At the r2SCAN+rVV10 level, MnVO5P [C2/c] (remark: the magnetic order is undecided) shows a largest atomic moment of 4.01 μB, a magnetisation of 0.00 T and a lead of parallel spins over the best other order of -1 meV per magnetic atom.
At the DFT-r2SCAN level, Ga4Ir4Ca [P4/mmm] shows a volume of 16 Å³/atom.
At the DFT-r2SCAN level, ReAsTe [Pmn2_1] (no spin) shows a shear modulus of 106 GPa and a Young's modulus of 254 GPa.
According to DFT-r2SCAN, WNiN2 [P6_3/mmc] has a shear modulus of 163 GPa and a Young's modulus of 415 GPa.
At the DFT-PBE level, ReCr3B4 [Imm2] shows an energy of formation of -0.4 eV/atom.
At the r2SCAN+U level, Co2CsO4 [I4/mmm] shows a net moment of 0.0 μB/atom.
According to DFT-HSE06, CaGa2O7B2 [Ama2] has a computed band gap of 5.8 eV.
According to DFT-PBE, NbS (niobium monosulfide) [Pnma] has a shear modulus of 73 GPa and a Young's modulus of 187 GPa.
According to DFT-r2SCAN, Ni4Zn [I4/m] has a volume of 11 Å³/atom.
At the DFT-r2SCAN level, HfTiMn2Al2 [Imm2] shows a net moment of 0.0 μB/atom.
At the DFT-r2SCAN level, Li2Cr3SnO8 [R-3m] shows a density of 4.66 g/cm³, an energy above competing phases of 38 meV/atom, a cohesive energy of 5.05 eV/atom and a states at Fermi level of 0.31 per eV per atom.
At the r2SCAN+U+rVV10 level, Na2MnCl4 [Pbam] shows a largest altermagnetic splitting of 0.03 eV, a mean altermagnetic splitting of 0.003 eV and a lead of the best altermagnetic order over the best other of 0.0 meV per magnetic atom.
At the DFT-r2SCAN level, Zn4Ag2PdRh [P4/mmm] shows a net moment of 0.0 μB/atom.
According to DFT-r2SCAN, Cr2LiBO8 [P-4] has an energy of formation of -2.0 eV/atom.
At the DFT-r2SCAN level, Ga3NiLu2 [Cm] shows a density of 9.54 g/cm³, an energy above competing phases of 30 meV/atom, a cohesive energy of 4.31 eV/atom and a states at Fermi level of 0.36 per eV per atom.
At the r2SCAN+rVV10 level, NiPO4 (nickel(III) phosphate) [C2/c] shows a largest atomic moment of 0.97 μB, a magnetisation of 0.20 T and a size of the spin polarisation at Fermi level of 28 %.